Crystal	Space group	Functional	Remark	Result
monoclinic Au₂SbS₂	C2/m	HSE06 with spin–orbit coupling	-	Seebeck coefficient S (undoped, DOS scattering, 600 K) -929 μV/K; Seebeck coefficient S (undoped, DOS scattering, 900 K) -699 μV/K
orthorhombic LaOSe	Cmce	r2SCAN with spin–orbit coupling	The undoped crystal's own electrons and holes change the coefficient by 10 μV/K or more up to 10¹⁹ per cm³ at 900 K, and the second set's often at heavier doping and lower temperature too. Those values hang on the gap, and on giving electrons and holes the same relaxation time. r2SCAN usually makes a gap too narrow. HSE06 gives these bands a gap of 1.38 eV	Seebeck coefficient S (undoped, DOS scattering, 600 K) 606 μV/K; Seebeck coefficient S (undoped, DOS scattering, 900 K) 396 μV/K
monoclinic Sr₂CaIn₂As₄	C2/m	r2SCAN with spin–orbit coupling	The undoped crystal's own electrons and holes change the coefficient by 10 μV/K or more up to 10¹⁸ per cm³ at 600 K and up to 10¹⁹ at 900 K, and the second set's often at heavier doping and lower temperature too. Those values, of which some even have their sign reversed, hang on the gap, and on giving electrons and holes the same relaxation time. r2SCAN usually makes a gap too narrow. HSE06 gives these bands a gap of 0.73 eV	Seebeck coefficient S (undoped, DOS scattering, 300 K) -623 μV/K; Seebeck coefficient S (undoped, DOS scattering, 600 K) -314 μV/K; Seebeck coefficient S (undoped, DOS scattering, 900 K) -207 μV/K
orthorhombic Sr₃AlSb₃	Cmce	r2SCAN with spin–orbit coupling	The undoped crystal's own electrons and holes change the coefficient by 10 μV/K or more up to 10¹⁹ per cm³ at 900 K, and the second set's often at heavier doping and lower temperature too. Those values hang on the gap, and on giving electrons and holes the same relaxation time. r2SCAN usually makes a gap too narrow. HSE06 gives these bands a gap of 0.83 eV	Seebeck coefficient S (undoped, DOS scattering, 300 K) -480 μV/K; Seebeck coefficient S (undoped, DOS scattering, 600 K) -267 μV/K; Seebeck coefficient S (undoped, DOS scattering, 900 K) -165 μV/K
tetragonal LaAgOS	P4/nmm	r2SCAN with spin–orbit coupling	-	Seebeck coefficient S (undoped, DOS scattering, 900 K) -929 μV/K
In2GeTe	I-42d	r2SCAN with spin–orbit coupling	The undoped crystal's own electrons and holes change the coefficient by 10 μV/K or more up to 10¹⁸ per cm³ at 300 K, up to 10¹⁹ at 600 K and up to 10¹⁹ at 900 K, and the second set's often at heavier doping and lower temperature too. Those values, of which some even have their sign reversed, hang on the gap, and on giving electrons and holes the same relaxation time. r2SCAN usually makes a gap too narrow. HSE06 gives these bands a gap of 0.36 eV	Seebeck coefficient S (undoped, DOS scattering, 300 K) -153 μV/K; Seebeck coefficient S (undoped, DOS scattering, 600 K) -69 μV/K; Seebeck coefficient S (undoped, DOS scattering, 900 K) -49 μV/K
monoclinic CuMgInTe₃	Cm	r2SCAN with spin–orbit coupling	The undoped crystal's own electrons and holes change the coefficient by 10 μV/K or more up to 10¹⁸ per cm³ at 900 K, and the second set's often at heavier doping and lower temperature too. Those values hang on the gap, and on giving electrons and holes the same relaxation time. r2SCAN usually makes a gap too narrow. HSE06 gives these bands a gap of 1.24 eV	Seebeck coefficient S (undoped, DOS scattering, 600 K) -621 μV/K; Seebeck coefficient S (undoped, DOS scattering, 900 K) -409 μV/K
rhombohedral CdGa₄As₄Se	R3m	r2SCAN with spin–orbit coupling	The undoped crystal's own electrons and holes change the coefficient by 10 μV/K or more up to 10¹⁸ per cm³ at 900 K, and the second set's often at heavier doping and lower temperature too. Those values hang on the gap, and on giving electrons and holes the same relaxation time. r2SCAN usually makes a gap too narrow. HSE06 gives these bands a gap of 1.04 eV	Seebeck coefficient S (undoped, DOS scattering, 600 K) -529 μV/K; Seebeck coefficient S (undoped, DOS scattering, 900 K) -343 μV/K